CaF2 (Fm-3m), (111) surface by DFT (r2SCAN) -> surface energy 0.49 J/m²; vs expt.: surface energy = 0.45 J/m² (single crystal, (111) face, low temperature, cleavage)
orthorhombic Ba2SrCu3O7 (Pmmm, no. 47), (013) surface by DFT (r2SCAN) -> surface energy 0.95 J/m²
orthorhombic Cs2AuBi (Cmcm, no. 63), (223) surface by DFT (r2SCAN) -> surface energy 0.20 J/m²
orthorhombic MnCoB (Fmmm, no. 69), (100) surface by DFT (r2SCAN) -> surface energy 2.55 J/m²